Calculated properties

Q: What does LDA give for Al₇Cu [R3̄m, #166]?
A: The calculated band gap is 0.0 eV.

Task: estimate the AM05 result for NiRuSi₂ (110) [P4/mmm, #123] (4.1 Å film).
Answer: calculated band gap 0.0 eV

Task: estimate the HSE06 result for GaInAlTe₂S₂ [Pm, #6].
Answer: calculated band gap 0.0 eV

Task: estimate the HSE06 result for ordered In₀.₅Al₀.₅P₀.₅As₀.₅ [Pmm2, #25].
Answer: calculated band gap 1.8 eV